| crystal | method | ρa(300 K) [uOhm cm] | electrical resistivity along the c axis at 300 K [uOhm cm] | lab value |
|---|---|---|---|---|
| hexagonal dinickel phosphide | r²SCAN | 40 | 44 | resistivity 32 μΩ cm (293 K) |